1. indium aluminum telluride (InAlTe3) [C2/m, monoclinic]: r2SCAN+D3(BJ) highest zone-centre vibration of the computed cell 333.9 cm⁻¹
2. MgZnHg4Se4Te2 [Cm, monoclinic]: r2SCAN highest zone-centre vibration of the computed cell 261.6 cm⁻¹, energy of mixing from MgZn5Se4Te2 and MgHg5Se4Te2 in the P31m structure -2.313 meV/atom
3. manganese aluminum telluride (MnAl2Te4) [I-42m, tetragonal], +3.38% [001]/[110] shear strain: PBEsol highest zone-centre vibration of the computed cell 359.7 cm⁻¹, largest spin moment on one atom 4.200 μB, energy relative to the unstrained cell 2.029 meV/atom, shear stress 0.635 GPa
4. HfZr2Ru3Fe3Si3 [Imm2, orthorhombic]: HSE06 highest zone-centre vibration of the computed cell 352.4 cm⁻¹, energy of mixing from ZrRuFeSi and HfRuFeSi in the F-43m structure -0.187 meV/atom
5. ZnMg3SeS3 [Pmm2]: PBEsol highest zone-centre vibration of the computed cell 350.5 cm⁻¹
6. Sr3OS2 [P-3m1]: HSE06 highest zone-centre vibration of the computed cell 339.6 cm⁻¹
7. SrCaPb2TeSeS2 [Pm, monoclinic]: HSE06 highest zone-centre vibration of the computed cell 212.8 cm⁻¹, energy of mixing from SrCaPb2TeS3 and SrCaPb2TeSe3 in the Pm structure -9.024 meV/atom
8. NaMnSb [P4/nmm], -0.5% uniaxial strain along [100]: HSE06 highest zone-centre vibration of the computed cell 204.1 cm⁻¹, largest spin moment on one atom 4.594 μB, energy relative to the unstrained cell 0.076 meV/atom, uniaxial stress, positive in tension -0.226 GPa; vs experimental value: unstrained NaMnSb (PbFCl type, P4/nmm): ordered moment = 4.08 μB (for Mn, extrapolated to 0 K)
9. LiVCoAl [F-43m]: HSE06 highest zone-centre vibration of the computed cell 551.5 cm⁻¹
10. ZnPbHgSnS4 [Pmm2, orthorhombic]: SevenNet-l3i5 (machine-learned potential) highest zone-centre vibration of the computed cell 255.6 cm⁻¹
11. Zn3AsBr3 [Pm, monoclinic]: PET-OMAD-S (machine-learned potential) highest zone-centre vibration of the computed cell 301.7 cm⁻¹
12. lithium tin nitride (Li2SnN2) [P-3m1, trigonal]: PBEsol+U highest zone-centre vibration of the computed cell 598.2 cm⁻¹
13. ordered GaP0.5Sb0.5 [I-42d, tetragonal]: LDA highest zone-centre vibration of the computed cell 363.4 cm⁻¹
14. Si2GeC [Cm, monoclinic]: PET-OMat-S (machine-learned potential) highest zone-centre vibration of the computed cell 767.8 cm⁻¹
15. ordered SnSe0.5S0.5 [Cm, monoclinic]: PBEsol highest zone-centre vibration of the computed cell 274.0 cm⁻¹, energy of mixing from SnS and SnSe in the I4/m structure 5.261 meV/atom
16. Ba2Ca2SiGeS8 [Pm, monoclinic]: PET-MAD-S 1.6 (machine-learned potential) highest zone-centre vibration of the computed cell 543.1 cm⁻¹
17. SrCdF4 [Cmc21]: PBEsol highest zone-centre vibration of the computed cell 457.4 cm⁻¹
18. yttrium oxide (YO2) [Amm2, orthorhombic]: HSE06 highest zone-centre vibration of the computed cell 911.3 cm⁻¹
19. strontium potassium oxide (SrK2O2) [C2/m, monoclinic]: MACE-MPA-0+D3(BJ) (machine-learned potential) highest zone-centre vibration of the computed cell 367.6 cm⁻¹
20. Sr3VAsO8 [R3m, rhombohedral]: r2SCAN highest zone-centre vibration of the computed cell 898.0 cm⁻¹
21. potassium rubidium silver selenide (KRbAg2Se2) [P4mm, tetragonal]: r2SCAN highest zone-centre vibration of the computed cell 143.7 cm⁻¹, energy of mixing from KAgSe and RbAgSe in the P4/nmm structure 4.182 meV/atom
22. intermetallic CoMn [Pm-3m, cubic]: MEAM (force field) highest zone-centre vibration of the computed cell 249.9 cm⁻¹
23. scandium niobate (ScNbO4) [C2/c, monoclinic]: r2SCAN highest zone-centre vibration of the computed cell 807.4 cm⁻¹
24. In3AlAs2P2 [Cmm2, orthorhombic]: HSE06 highest zone-centre vibration of the computed cell 388.3 cm⁻¹